Crystal; Symmetry; Case; Method; Remark; Atomic spin population (Voronoi partitioning) [electrons]
ordered Hf₀.₅Zr₀.₅O₂; #7; H–Ti complex (Hᵢ–Ti_Hf), polar orthorhombic phase, Hf and Zr in alternate (001) planes, charge -3, spin 1, about C1 symmetry, nucleus: Ti with 7 O at 2.18 to 2.42 Å, part of the defect and with the most spin; r2SCAN on HSE06 geometries; -; 1.570
monoclinic HfO₂; #14; N–Sn complex (Nᵢ–Sn_Hf), charge 0, spin 1/2, about C1 symmetry, nucleus: Hf with 6 O at 2.03 to 2.23 Å and 1 N at 2.41 Å, 2.41 Å from the atom with the most spin; r2SCAN on HSE06 geometries; -; 0.026
diamond cubic Si; -; Se–Bi complex (SeSi–BiSi), charge 0, spin 1/2, about C3v symmetry, nucleus: Se with 3 Si at 2.42 to 2.44 Å and 1 Bi at 3.16 Å, part of the defect, 2.42 Å from the atom with the most spin; PBEsol on HSE06 geometries; probably depends on the cell's size; 0.034
4H-SiC; -; Sc–F complex (ScSi–FC), 4H polytype, charge -1, spin 1/2, on the hexagonal site of Si and the quasi-cubic site of C, about Cs symmetry, nucleus: Si with 4 C at 1.84 to 1.89 Å, 5.16 Å from the atom with the most spin, mean of 2 alike; DD-PBE0 on HSE06 geometries; -; 0.007